DFT results

- BaIn4 in I4/mmm, No. 139: DFT-PBEsol V/N 29 Å³ per atom